With r2SCAN+rVV10, we obtain for Zr2CoCuSn2 [P3m1] a magnetic moment of 0.00 μB per atom.
Calculations on sillenite PbBi12O20 with DFT-r2SCAN yield a magnetic moment of 0.00 μB per atom.
Calculations on trigonal Fe4Ti2O9 [P-3] with DFT-r2SCAN (remark: the magnetic order is undecided) yield a magnetic moment of 0.53 μB per atom.
With DFT-r2SCAN, we obtain for LiAg7Cr8Hf8S32 [Fmm2] a magnetic moment of 0.00 μB per atom.
Calculations on monoclinic Ca2Zn2P3 [C2/m] with DFT-r2SCAN yield a magnetic moment of 0.00 μB per atom.
With DFT-r2SCAN, we obtain for cubic Zr4Os2C [Fd-3m] a magnetic moment of 0.00 μB per atom.
With DFT-r2SCAN, we obtain for monoclinic Ca2PtSi [P21/m] a magnetic moment of 0.00 μB per atom.
Calculations on orthorhombic Zr4CN [Imma] with DFT-PBEsol (remark: the magnetic order is undecided) yield a magnetic moment of 0.05 μB per atom.
Calculations on Ti4GaC2 [P63/mmc] with DFT-r2SCAN yield a magnetic moment of 0.00 μB per atom.
With r2SCAN+U, we obtain for Ba3V4O13 [C2/c] a magnetic moment of 0.00 μB per atom.
Calculations on rhombohedral TlAgTi4(PO4)6 [R-3] with DFT-HSE06 yield a magnetic moment of 0.00 μB per atom.
Calculations on hexagonal CoNb4S8 [P63/mmc] with DFT-r2SCAN yield a magnetic moment of 0.00 μB per atom.
With DFT-r2SCAN, we obtain for Ba3La2Ti2Nb2O15 [P-3m1] a magnetic moment of 0.00 μB per atom.
With DFT-r2SCAN, we obtain for orthorhombic Sc2ZnGa5 [Pbam] a magnetic moment of 0.00 μB per atom.
With DFT-r2SCAN, we obtain for Rh6Ga19 [C2/m] a magnetic moment of 0.00 μB per atom.
Calculations on orthorhombic Ac2Au3Zn [Fmmm] with DFT-r2SCAN yield a magnetic moment of 0.00 μB per atom.